{"formula": "rhombohedral RbSn2(PO4)3", "sg": "R-3", "case": "aluminum substitutional on tin, site 6c at 0 0 0.15", "xc": "r²SCAN with HSE06 band edges", "remark": "further charges may be stable", "unpaired electrons (charge 0)": 1, "unpaired electrons (charge -1)": 0.00}
{"formula": "cubic bismuth platinate (Bi2Pt2O7)", "sg": "Fd-3m", "case": "interstitial platinum", "xc": "r²SCAN with HSE06 band edges", "unpaired electrons (charge +2)": 0.00, "unpaired electrons (charge +1)": 1, "unpaired electrons (charge 0)": 0.00, "unpaired electrons (charge -3)": 1}
{"formula": "AgCuHgSiSe4", "sg": "I-4", "case": "Ag on Hg's site", "xc": "r²SCAN with HSE06 band edges", "unpaired electrons (charge 0)": 1, "unpaired electrons (charge -1)": 0.00}
{"formula": "monoclinic RhSnS", "sg": "P2_1/c", "case": "tin-site vacancy", "xc": "r²SCAN with HSE06 band edges", "unpaired electrons (charge 0)": 2, "unpaired electrons (charge -1)": 1}
{"formula": "monoclinic ZnZrNb2O8", "sg": "P2", "case": "nitrogen substitutional on oxygen, site 2e at 0.28 0.8 0.81", "xc": "r²SCAN with HSE06 band edges", "remark": "further charges may be stable", "unpaired electrons (charge +3)": 2, "unpaired electrons (charge +1)": 0.00, "unpaired electrons (charge 0)": 1, "unpaired electrons (charge -1)": 0.00}
{"formula": "rock-salt magnesium selenide", "sg": "Fm-3m", "case": "magnesium-site vacancy", "xc": "r²SCAN with HSE06 band edges", "unpaired electrons (charge +2)": 0.00, "unpaired electrons (charge -1)": 1, "unpaired electrons (charge -2)": 0.00}
{"formula": "chalcopyrite copper gallium sulfide", "case": "antisite gallium on the copper sublattice", "xc": "r²SCAN with HSE06 band edges", "unpaired electrons (charge +2)": 0.00, "unpaired electrons (charge +1)": 1, "unpaired electrons (charge 0)": 0.00}
{"formula": "Zn3BeSe4", "sg": "I-42m", "case": "Li on Be's site", "xc": "r²SCAN with HSE06 band edges", "unpaired electrons (charge 0)": 1, "unpaired electrons (charge -1)": 0.00}